{"formula": "TiI3 + HI abstraction channel of the gas-phase H + TiI4 reaction", "xc": "r²SCAN-D4//ωB97X-D3(BJ)", "remark": "the same calculation in ωB97M-V missed its lab check on transition metals' reaction enthalpies", "reaction enthalpy ΔHr (298 K) [kJ mol⁻¹]": -39.1}
{"formula": "the gas-phase reaction GeCl4 + NH3 → GeCl3(NH2) + HCl", "xc": "PBE0-D3(BJ)", "remark": "not checked against measurements", "ΔrH(298 K) [kJ mol⁻¹]": 38.6, "reaction entropy at 298 K and 1 bar [J/(mol K)]": 20}
{"formula": "the gas-phase reaction SiH3(StBu) → SiH2 + tBuSH", "xc": "ωB97M(2)//PBE0-D3(BJ)", "remark": "not checked against measurements", "ΔrH(298 K) [kJ mol⁻¹]": 274.9}
{"formula": "the gas-phase reaction Hf(N(CH3)2)3Cp + Si(NH2)4 → Hf(NHSi(NH2)3)(N(CH3)2)3 + CpH", "case": "second reactant: a molecular model of an amino group; surface modeled: silicon nitride", "xc": "r²SCAN-D4//ωB97X-D3(BJ)", "remark": "not checked against measurements; the new group bends back onto the metal, which a surface may not allow", "reaction enthalpy ΔHr (298 K) [kJ mol⁻¹]": 37.6}
{"formula": "the gas-phase addition MoO2Br2 + HCHO → Mo(HCOO)(OH)Br2", "xc": "PW6B95-D3(BJ)//ωB97X-D3(BJ)", "remark": "not checked against measurements", "reaction enthalpy ΔHr (298 K) [kJ mol⁻¹]": -52.1}
{"formula": "the gas-phase oxidative addition RhH(CO)3 + NH3 → RhH2(NH2)(CO)3", "xc": "PW6B95-D3(BJ)//ωB97X-D3(BJ)", "remark": "the same calculation in ωB97M-V missed its lab check on transition metals' reaction enthalpies", "reaction enthalpy ΔHr (298 K) [kJ mol⁻¹]": 104.8}
{"formula": "the gas-phase reaction TaO(OiPr)3 → Ta(O)H(OiPr)2 + Me2CO", "xc": "CCSD(T)//PBE0-D3(BJ)", "remark": "not checked against measurements", "ΔrH(298 K) [kJ mol⁻¹]": 208.7}
{"formula": "the gas-phase reaction CpH → Cp + H", "xc": "CCSD(T)//PBE0-D3(BJ)", "heat of reaction, ΔH, at 298 K [kJ mol⁻¹]": 345.9}
{"formula": "gas-phase reaction Ta(OMe)5 + NH3 → Ta(NH2)(OMe)4 + MeOH", "xc": "PBE0-D3(BJ)", "remark": "not checked against measurements", "ΔrH(298 K) [kJ mol⁻¹]": 43.1, "reaction entropy at 298 K and 1 bar [J/(mol K)]": 15}
{"formula": "gas-phase reaction Ru(cymene)(chd) → Ru(cyclo[C(CH3)CHCHC(CHCH3)CHCH])(chd) + CH3", "case": "chd: 1,3-cyclohexadiene, cymene: p-cymene", "xc": "PBE0-D3(BJ)", "remark": "not checked against measurements", "heat of reaction, ΔH, at 298 K [kJ mol⁻¹]": 316.4, "reaction entropy at 298 K and 1 bar [J/(mol K)]": 182}
{"formula": "gas-phase reaction Mo(O)Et4 → Mo(O)HEt3 + C2H4", "xc": "PBE0-D3(BJ)", "remark": "not checked against measurements", "ΔrH(298 K) [kJ mol⁻¹]": 86.0, "reaction entropy at 298 K and 1 bar [J/(mol K)]": 154}
{"formula": "gas-phase reaction SiCl3(NiPr2) → SiHCl3 + iPrN=CMe2", "xc": "ωB97M-V//PBE0-D3(BJ)", "remark": "not checked against measurements", "ΔrH(298 K) [kJ mol⁻¹]": 142.0, "ΔGr at 298 K and 1 bar [kJ mol⁻¹]": 84, "ΔGr at 500 K and 1 bar [kJ mol⁻¹]": 43, "ΔGr at 700 K and 1 bar [kJ mol⁻¹]": 3}
{"formula": "the gas-phase protolysis Ga(CH3)3 + CH3OH → Ga(CH3O)(CH3)2 + CH4", "xc": "PW6B95-D3(BJ)//ωB97X-D3(BJ)", "reaction enthalpy ΔHr (298 K) [kJ mol⁻¹]": -91.4}
{"formula": "gas-phase reaction CuF → Cu + F", "xc": "r²SCAN+rVV10//PBE0-D3(BJ)", "heat of reaction, ΔH, at 298 K [kJ mol⁻¹]": 417.8}
{"formula": "gas-phase reaction Ta(CH3O)5 → Ta(CH3O)4 + CH3O", "xc": "ωB97M-V//PBE0-D3(BJ)", "remark": "not checked against measurements", "heat of reaction, ΔH, at 298 K [kJ mol⁻¹]": 421.5}
{"formula": "the gas-phase reaction C6H5NH2 + Si(O)(OSiH3)2 → Si(OH)(OSiH3)2(NHC6H5)", "case": "second reactant: a molecular model of a silanone, which is an Si=O; surface modeled: silica", "xc": "ωB97M-V//ωB97X-D3(BJ)", "remark": "not checked against measurements", "reaction enthalpy ΔHr (298 K) [kJ mol⁻¹]": -263.2, "ΔrG(100 °C, 1 bar) [kJ mol⁻¹]": -196.0, "ΔrG(200 °C, 1 bar) [kJ mol⁻¹]": -177.6, "ΔrG(300 °C, 1 bar) [kJ mol⁻¹]": -159.4, "ΔrG(400 °C, 1 bar) [kJ mol⁻¹]": -141.3}
{"formula": "the gas-phase reaction Ta(NMe2)5 → TaH(NMe2)4 + MeN=CH2", "xc": "ωB97M-V//PBE0-D3(BJ)", "remark": "not checked against measurements", "ΔrH(298 K) [kJ mol⁻¹]": 156.7, "ΔGr at 298 K and 1 bar [kJ mol⁻¹]": 98, "ΔGr at 500 K and 1 bar [kJ mol⁻¹]": 59, "ΔGr at 700 K and 1 bar [kJ mol⁻¹]": 21}
{"formula": "ZrCl4 + SiH3 → ZrCl3 + SiH3Cl (abstraction, gas phase)", "xc": "CCSD(T)//ωB97X-D3(BJ)", "remark": "the same calculation in ωB97M-V missed its lab check on transition metals' reaction enthalpies", "reaction enthalpy ΔHr (298 K) [kJ mol⁻¹]": 24.0}
{"formula": "gas-phase reaction WOI3 → WI3 + O", "xc": "optB88-vdW//PBE0-D3(BJ)", "remark": "not checked against measurements", "heat of reaction, ΔH, at 298 K [kJ mol⁻¹]": 736.8}
{"formula": "the gas-phase silylation B(CH3)3 + Si2H6 → CH3B(CH3)SiH3 + SiH3CH3", "xc": "PW6B95-D3(BJ)//ωB97X-D3(BJ)", "remark": "not checked against measurements", "reaction enthalpy ΔHr (298 K) [kJ mol⁻¹]": 31.4}
{"formula": "gas-phase reaction Ni(acac)2 → Ni(CH3C(O)CHCO)(acac) + CH3", "case": "acac: acetylacetonate", "xc": "ωB97M(2)//PBE0-D3(BJ)", "remark": "not checked against measurements; a ground state's spin is unsure", "heat of reaction, ΔH, at 298 K [kJ mol⁻¹]": 336.7}
{"formula": "the gas-phase reaction AlH(CH3)Cl → AlCl + CH4", "xc": "r²SCAN+rVV10//PBE0-D3(BJ)", "remark": "not checked against measurements", "heat of reaction, ΔH, at 298 K [kJ mol⁻¹]": 77.5}
{"formula": "gas-phase reaction TaHI4 → TaI3 + HI", "xc": "ωB97M(2)//PBE0-D3(BJ)", "remark": "not checked against measurements", "ΔrH(298 K) [kJ mol⁻¹]": 246.1}
{"formula": "gas-phase reaction Mo(acac)3 + NH3 → Mo(NH2)(acac)2 + Hacac", "case": "acac: acetylacetonato", "xc": "PBE0-D3(BJ)", "remark": "not checked against measurements", "ΔrH(298 K) [kJ mol⁻¹]": 150.8, "reaction entropy at 298 K and 1 bar [J/(mol K)]": 66}
{"formula": "ligand-exchange pathway from SiH(CH3)3 + Al(CH3)3 to Si(CH3)4 + AlH(CH3)2 in the gas phase", "xc": "CCSD(T)//ωB97X-D3(BJ)", "remark": "not checked against measurements", "reaction enthalpy ΔHr (298 K) [kJ mol⁻¹]": -2.2}
{"formula": "gas-phase reaction BH2I → BH2 + I", "xc": "RPBE//PBE0-D3(BJ)", "remark": "not checked against measurements", "heat of reaction, ΔH, at 298 K [kJ mol⁻¹]": 340.7}
{"formula": "the gas-phase reaction ZnH(OiPr) → ZnH(OH) + propene", "xc": "CCSD(T)//PBE0-D3(BJ)", "remark": "not checked against measurements", "ΔrH(298 K) [kJ mol⁻¹]": 57.7}
{"formula": "the gas-phase reaction PH2(NEt2) → PH + HNEt2", "xc": "CCSD(T)//PBE0-D3(BJ)", "remark": "not checked against measurements", "ΔrH(298 K) [kJ mol⁻¹]": 196.1}
{"formula": "the gas-phase reaction Hf(nPr)4 → HfH(nPr)3 + propene", "xc": "CCSD(T)//PBE0-D3(BJ)", "remark": "not checked against measurements", "ΔrH(298 K) [kJ mol⁻¹]": 117.9}
{"formula": "gas-phase reaction Ga(NMe2)3 + H2O → Ga(NMe2)2(OH) + HNMe2", "xc": "r²SCAN-D4//PBE0-D3(BJ)", "remark": "not checked against measurements", "ΔrH(298 K) [kJ mol⁻¹]": -24.9}
{"formula": "gas-phase reaction BH2Me → BH + CH4", "xc": "PBE0-D3(BJ)", "remark": "not checked against measurements", "ΔrH(298 K) [kJ mol⁻¹]": 373.5, "reaction entropy at 298 K and 1 bar [J/(mol K)]": 110}
{"formula": "bimolecular gas-phase insertion step SiH2 + CuI → Cu(SiH2I)", "xc": "PW6B95-D3(BJ)//ωB97X-D3(BJ)", "remark": "the same calculation in ωB97M-V missed its lab check on transition metals' reaction enthalpies", "reaction enthalpy ΔHr (298 K) [kJ mol⁻¹]": -214.6}